Formula; System; Method; Remark; Result
gas-phase reaction Be(OEt)2 → BeH(OEt) + MeCHO; -; PBE0-D3(BJ); "not checked against measurements; the saddle lies below the separated products"; "single-step enthalpy barrier at 298 K 183.6 kJ mol⁻¹; one-step activation entropy at 298 K and 1 bar -8 J/(mol K)"
the gas-phase reaction AlH2(CH3) → Al(CH3) + H2; -; ωB97M-V//PBE0-D3(BJ); this method missed its lab check on main-group barriers; single-step activation enthalpy at 298 K 285.6 kJ mol⁻¹
gas-phase ligand-exchange reaction RhCl3 + Zn(C2H5)2 → Rh(C2H5)Cl2 + Zn(C2H5)Cl; -; r²SCAN-D4//ωB97X-D3(BJ); "not checked against measurements; a ground state's spin is unsure"; activation enthalpy at 298 K relative to the separated reactants on the singlet surface -37.3 kJ mol⁻¹
the gas-phase reaction Al(C2H5)2(dmap) → AlH(C2H5)(dmap) + C2H4; dmap: 1-dimethylamino-2-propoxide; PBE0-D3(BJ); the same calculation in ωB97M-V missed its lab check on main-group barriers; "single-step activation enthalpy at 298 K 197.0 kJ mol⁻¹; ΔS‡(298 K, 1 bar), single step -9 J/(mol K)"
gas-phase reaction BH2OCH(CH2N(CH3)2)(CH3) → CH3N(CH3)CH2CHCH2 + BH2OH; -; ωB97M-V//PBE0-D3(BJ); this method missed its lab check on main-group barriers; single-step activation enthalpy at 298 K 254.7 kJ mol⁻¹
the gas-phase silylation WOCl4 + SiH2Cl2 → WO(SiHCl2)Cl3 + HCl; -; PBE0-D3(BJ)//ωB97X-D3(BJ) (ωB97X-V for some structures); not checked against measurements; activation enthalpy at 298 K relative to the separated reactants on the singlet surface 123.7 kJ mol⁻¹
gas-phase reaction ZnH(NEt2) → ZnH2 + EtN=CHMe; -; ωB97M(2)//PBE0-D3(BJ); not checked against measurements; single-step enthalpy barrier at 298 K 168.7 kJ mol⁻¹
gas-phase reaction SiMe3(OEt) + NH3 → SiMe3(NH2) + EtOH; -; ωB97M-V//PBE0-D3(BJ); "not checked against measurements; the barrier from the reactants' complex may be much higher"; "one-step activation enthalpy at 298 K relative to the separated reactants 143.3 kJ mol⁻¹; Gibbs free energy of activation at 298 K and 1 bar (one step, relative to separated reactants) 190 kJ mol⁻¹; Gibbs free energy of activation at 500 K and 1 bar (one step, relative to separated reactants) 223 kJ mol⁻¹; Gibbs free energy of activation at 700 K and 1 bar (one step, relative to separated reactants) 255 kJ mol⁻¹"
the gas-phase reaction MoO2Br2 + SiH(OSiH3)3 → MoH(O)2Br + SiBr(OSiH3)3; "second reactant: a molecular model of a hydride; surface modeled: silica"; PBE0-D3(BJ)//ωB97X-D3(BJ); not checked against measurements; activation enthalpy at 298 K relative to the separated reactants on the singlet surface 87.1 kJ mol⁻¹
the gas-phase reaction Si(nPr)(OMe)3 + NH3 → Si(nPr)(NH2)(OMe)2 + MeOH; -; CCSD(T)//PBE0-D3(BJ); "not checked against measurements; the barrier from the reactants' complex may be much higher"; one-step activation enthalpy at 298 K relative to the separated reactants 126.4 kJ mol⁻¹
the gas-phase reaction Zr(NEtMe)4 + H2S → Zr(NEtMe)3(SH) + HNEtMe; -; PBE0-D3(BJ); "not checked against measurements; the barrier from the reactants' complex may be much higher"; "one-step activation enthalpy at 298 K relative to the separated reactants -9.3 kJ mol⁻¹; entropy of activation at 298 K and 1 bar (elementary step, from separated reactants) -169 J/(mol K)"
gas-phase reaction GeCl3(NHiPr) → GeHCl3 + HN=CMe2; -; CCSD(T)//PBE0-D3(BJ); not checked against measurements; single-step enthalpy barrier at 298 K 273.5 kJ mol⁻¹
gas-phase reaction Pb(OiPr)4 → PbH(OiPr)3 + Me2CO; -; ωB97M-V//PBE0-D3(BJ); not checked against measurements; "single-step enthalpy barrier at 298 K 178.2 kJ mol⁻¹; single-step Gibbs free energy barrier at 298 K and 1 bar 172 kJ mol⁻¹; single-step Gibbs free energy barrier at 500 K and 1 bar 167 kJ mol⁻¹; single-step Gibbs free energy barrier at 700 K and 1 bar 163 kJ mol⁻¹"
H + HfF4 → HF + HfF3 (abstraction, gas phase); -; CCSD(T)//ωB97X-D3(BJ); "the same calculation in ωB97M-V missed its lab check on activation energies; the saddle lies below the separated products; strong spin-orbit coupling is left out; its basis overbinds saddles with such heavy atoms, so the barrier is probably too low"; 298 K activation enthalpy for the doublet channel measured from the separated-reactant asymptote 98.2 kJ mol⁻¹
the gas-phase reaction Al(N(CH3)2)2(hfac) → AlH(N(CH3)2)(hfac) + CH3NCH2; hfac: hexafluoroacetylacetonate; r²SCAN-D4//PBE0-D3(BJ); the same calculation in ωB97M-V missed its lab check on main-group barriers; single-step activation enthalpy at 298 K 208.5 kJ mol⁻¹
gas-phase reaction PdCp(allyl) + NH3 → PdCp(NH2) + propene; -; ωB97M(2)//PBE0-D3(BJ); "not checked against measurements; the saddle lies below the separated products; the barrier from the reactants' complex may be much higher"; one-step activation enthalpy at 298 K relative to the separated reactants 109.0 kJ mol⁻¹
the gas-phase reaction SiBr(CH3)3 → Si(CH2)(CH3)2 + HBr; -; r²SCAN-D4//PBE0-D3(BJ); "the same calculation in ωB97M-V missed its lab check on main-group barriers; the saddle lies below the separated products"; single-step activation enthalpy at 298 K 282.5 kJ mol⁻¹
gas-phase reaction Se(NiPr2)2 → Se(NHiPr)(NiPr2) + propene; -; CCSD(T)//PBE0-D3(BJ); not checked against measurements; single-step enthalpy barrier at 298 K 262.4 kJ mol⁻¹
gas-phase reaction Mo(NtBu)2(NMe2)2 + NH3 → Mo(NtBu)2(NH2)(NMe2) + HNMe2; -; r²SCAN-D4//PBE0-D3(BJ); "not checked against measurements; the barrier from the reactants' complex may be much higher"; one-step activation enthalpy at 298 K relative to the separated reactants 37.8 kJ mol⁻¹
gas-phase ligand-exchange reaction Ga(CH3)3 + SiH2I2 → Ga(CH3)2I + SiH2ICH3; -; PW6B95-D3(BJ)//ωB97X-D3(BJ); not checked against measurements; activation enthalpy at 298 K relative to the separated reactants on the singlet surface 78.4 kJ mol⁻¹
gas-phase reaction In(NEtMe)3 → In(NHMe)(NEtMe)2 + C2H4; -; ωB97M(2)//PBE0-D3(BJ); not checked against measurements; single-step enthalpy barrier at 298 K 258.2 kJ mol⁻¹
protolytic elimination of HCl from SiH2Cl2 + (CH3)2NNH2 to form SiH2ClNHN(CH3)2 in the gas phase; -; CCSD(T)//ωB97X-D3(BJ); the same calculation in ωB97M-V missed its lab check on activation energies; activation enthalpy at 298 K relative to the separated reactants on the singlet surface 32.7 kJ mol⁻¹
gas-phase ligand-exchange reaction ReF6 + Si2H6 → ReHF5 + SiH3SiH2F; -; PW6B95-D3(BJ)//ωB97X-D3(BJ); "not checked against measurements; strong spin-orbit coupling is left out"; 298 K activation enthalpy for the doublet channel measured from the separated-reactant asymptote 65.0 kJ mol⁻¹
gas-phase protolysis MoCp(CO)2(NO) + HI → MoI(CO)2(NO) + CpH; -; PW6B95-D3(BJ)//ωB97X-D3(BJ); "the same calculation in ωB97M-V missed its lab check on activation energies; the saddle lies below the separated products"; activation enthalpy at 298 K relative to the separated reactants on the singlet surface 88.4 kJ mol⁻¹
the gas-phase reaction Si(CH3)3(N(C(CH3)(NCH3))(CH3)) → HMe-amd + Si(CH2)(CH3)2; HMe-amd: N,N'-dimethylacetamidine; optB88-vdW//PBE0-D3(BJ); the same calculation in ωB97M-V missed its lab check on main-group barriers; single-step activation enthalpy at 298 K 252.5 kJ mol⁻¹
the gas-phase protolysis Rh(CH2CHCH2)(CO)2 + HCl → RhCl(CO)2 + CH3CHCH2; -; ωB97M-V//ωB97X-D3(BJ); "this method missed its lab check on activation energies; a lower saddle may exist"; activation enthalpy at 298 K relative to the separated reactants on the singlet surface 70.2 kJ mol⁻¹
protolytic elimination of HCl from MoOCl4 + CH3OH to form MoO(CH3O)Cl3 in the gas phase; -; PW6B95-D3(BJ)//ωB97X-D3(BJ); the same calculation in ωB97M-V missed its lab check on activation energies; activation enthalpy at 298 K relative to the separated reactants on the singlet surface 6.4 kJ mol⁻¹
gas-phase reaction AlMe2(NiPr2) → AlMe2(NHiPr) + propene; -; CCSD(T)//PBE0-D3(BJ); not checked against measurements; single-step enthalpy barrier at 298 K 281.9 kJ mol⁻¹
gas-phase reaction IrI3 + NH3 → IrI2(NH2) + HI; -; ωB97M(2)//PBE0-D3(BJ); "not checked against measurements; a ground state's spin is unsure; the products need a change of spin; the barrier from the reactants' complex may be much higher"; one-step activation enthalpy at 298 K relative to the separated reactants 51.2 kJ mol⁻¹
gas-phase reaction MoF4 + H2 → MoHF3 + HF; -; PBE0-D3(BJ); "not checked against measurements; oxidative addition wasn't searched"; "one-step activation enthalpy at 298 K relative to the separated reactants 117.4 kJ mol⁻¹; entropy of activation at 298 K and 1 bar (elementary step, from separated reactants) -109 J/(mol K)"
the gas-phase reaction TaCl4(NHMe) → TaHCl4 + HN=CH2; -; CCSD(T)//PBE0-D3(BJ); "not checked against measurements; the saddle lies below the separated products"; single-step enthalpy barrier at 298 K 183.8 kJ mol⁻¹
the gas-phase abstraction RhCl3 + H → RhCl2 + HCl; -; CCSD(T)//ωB97X-D3(BJ); "the same calculation in ωB97M-V missed its lab check on activation energies; a ground state's spin is unsure; its basis overbinds saddles with such heavy atoms, so the barrier is probably too low"; ΔH‡ for the quartet channel at T = 298 K referenced to the isolated reactants -175.5 kJ mol⁻¹